{"formula": "Si(100)-(2×1):Cl with one Cl on each dimer atom", "case": "etch step (*Si)2(*SiCl)GeCl + Cl2(g) → (*Si)(*SiCl)GeCl2 + *SiCl (Cl2 breaking the Ge-Si back bond; Ge in place of the reacting Si atom), cell area 1.18 nm²", "xc": "RPBE//r²SCAN+rVV10", "remark": "not checked against measurements", "adsorption energy before reaction (negative if bound) [eV]": 0.11, "reaction energy ΔE_r from the isolated reactants to the product [eV]": 0.13}
{"formula": "α-cristobalite SiO2(101) with single silanols (one OH per surface Si) at 4.9 per nm²", "case": "reaction O-SiMe3* + H → O-SiMe2(CH2)* + H2 (hydrogen abstraction by a radical; following O-H* + SiMe3(NMe2) → O-SiMe3* + HNMe2; the grafted Si is bonded to one O of the surface), surface supercell of 1.63 nm²", "xc": "r²SCAN+rVV10", "remark": "not checked against measurements", "adsorption energy before reaction (negative if bound) [eV]": -0.04, "reaction energy after desorption of the gaseous product, relative to the separated reactants [eV]": -0.21, "reaction energy from separated reactants to adsorbed products, before desorption [eV]": -0.23, "desorption energy of the gaseous product [eV]": 0.02}
{"formula": "beta-Si3N4 (0001) surface, 6.0 NH2/nm² + 6.0 NH/nm²", "case": "reaction N-SiH(NMe2)2* + NH3 → N-SiH(NH2)(NMe2)* + HNMe2 (co-reactant's ligand exchange; following N-H* + SiH(NMe2)3 → N-SiH(NMe2)2* + HNMe2; the grafted Si is bonded to one NH of the surface), surface supercell of 1.50 nm²", "xc": "rev-vdW-DF2//r²SCAN+rVV10", "remark": "not checked against measurements", "adsorption energy before reaction (negative if bound) [eV]": -0.36, "reaction energy after desorption of the gaseous product, relative to the separated reactants [eV]": 0.14, "reaction energy from separated reactants to separated products, best site found [eV]": 0.07, "reaction energy from separated reactants to adsorbed products, before desorption [eV]": -0.16, "desorption energy of the gaseous product [eV]": 0.31}
{"formula": "Ge(100)-(2×1):Cl with one Cl on each dimer atom", "case": "etch step (*Ge)2GeCl2 + Cl(g) → (*Ge)GeCl3 + *Ge• (Cl• breaking the Ge-Ge back bond; once the site has reacted with 1 Cl2), cell area 1.28 nm²", "xc": "HSE06-D3(BJ)//r²SCAN+rVV10", "remark": "not checked against measurements; includes the strain of a crowded layer; without the halogen atom's spin-orbit coupling", "adsorption energy before reaction (negative if bound) [eV]": -0.27}
{"formula": "bare Si(001)-2×1 surface", "case": "reaction BH3(g) → BH2* + H* (dissociative adsorption; BH2 goes to the Ge atom and H to the Si atom) at the two atoms of one dimer (bare Si and bare Ge), surface supercell of 2.36 nm²", "xc": "rev-vdW-DF2//r²SCAN+rVV10", "remark": "not checked against measurements", "adsorption energy before reaction (negative if bound) [eV]": -1.58}
{"formula": "α-phase Al2O3(0001) surface after hydroxylation, with an areal density of bridging OH of 15.3 nm⁻²", "case": "reaction O-H* + MoF6 → O-MoF5* + HF (first ligand exchange), surface supercell of 1.37 nm²", "xc": "ωB97M-V//r²SCAN+rVV10", "remark": "not checked against measurements", "adsorption energy before reaction (negative if bound) [eV]": -0.67, "reaction energy after desorption of the gaseous product, relative to the separated reactants [eV]": -0.79, "reaction energy from separated reactants to adsorbed products, before desorption [eV]": -1.40, "desorption energy of the gaseous product [eV]": 0.61}